Calculated properties

GeSi3 (100) surface in Pmmn, 5.8 Å slab, dangling bonds saturated with H / DFT-PBEsol / ionization potential: 4.76 eV
IrLiCs2Br6 (11-20) surface in P-3m1, film thickness 7.4 Å / DFT (r2SCAN) / ionization potential: 5.44 eV
CaGeO3 perovskite in Pnma, (001) surface, 7.9 Å film / vdW-DF / ionization potential: 6.10 eV
AlCdSbS (11-20) surface in R3m, film thickness 8.5 Å / DFT (r2SCAN) / ionization potential: 5.52 eV
Al3InP3Sb (11-20) surface in R3m, film thickness 6.1 Å / DFT (LDA) / ionization potential: 5.33 eV
AgBSe2 in P-1, 2D sheet, 1 ML / HSE06+D3 / ionization potential: 6.19 eV
ZnNaKO2 (001) surface in C2/c, film thickness 8.9 Å / DFT (r2SCAN) / ionization potential: 3.79 eV
TlAsTe2 (11-20) surface in R3m, film thickness 10.4 Å / optB88-vdW / ionization potential: 4.69 eV
ZnMg2O3 (100) surface in P4/nmm, film thickness 9.0 Å / HSE12s / ionization potential: 5.62 eV
WSe2, sheet / MS2 / ionization potential: 5.28 eV
MnCs2Br6, thin film exposing the (111) face, film thickness ~12 Å, plane indexed on the ordered lattice, K replacing the outermost Cs atoms / DFT (r2SCAN) / ionization potential: 6.54 eV
NaHgF3 in R3c, (11-20) surface, 5.9 Å film / DFT (LDA) / ionization potential: 7.33 eV
Ca4N2BrI in R-3m, (11-20) surface, 5.6 Å film / HISS+SOC / ionization potential: 3.66 eV
TiSi2C3 in P3m1, (11-20) surface, 9.4 Å film / vdW-DF3-opt1 / ionization potential: 4.83 eV
ZnRbP (11-20) surface in P-6m2, film thickness 8.1 Å / DFT (r2SCAN) / ionization potential: 3.47 eV
SnTiS4 (110) surface in Imma, film thickness 7.5 Å / revTPSS / ionization potential: 6.21 eV
Mn2CdBr6, 2D sheet / HSEsol / ionization potential: 7.28 eV
TiNa2O3, thin film exposing the (001) face, about 8 Å thick, with potassium in place of the outermost sodium / HSEsol / ionization potential: 5.08 eV
MgMn2O8 in P-3m1, sheet, 3 layers / DFT (LDA) / ionization potential: 8.66 eV
MgLiBN2 (100) surface in I-4m2, film thickness 3.8 Å / DFT (LDA) / ionization potential: 5.01 eV
In2Sc2YN5 (110) surface in I4/mmm, film thickness 4.6 Å / hybrid DFT (HSE06) / ionization potential: 4.21 eV
AlInO3 (11-20) surface in R3c, film thickness 5.1 Å / hybrid DFT (HSE06) / ionization potential: 7.29 eV
InCu2LaO4 (11-20) surface in P-3m1, film thickness 9.0 Å / hybrid DFT (HSE06) / ionization potential: 4.71 eV
PuK2Cl6 (110) surface in C2/m, film thickness 11.7 Å / LDA+U (remark: doubtful: the cells may differ in a second way, such as a distortion that only some of them made, so their differences needn't come from the stated change) / ionization potential: 7.69 eV